DFT results

r²SCAN+rVV10 gives a chlorine interstitial defect (Cl_i) in orthorhombic Sb2Se3 (space group #62) a net atomic charge of Cl from Bader analysis, defect charge state -1 of -0.66 e.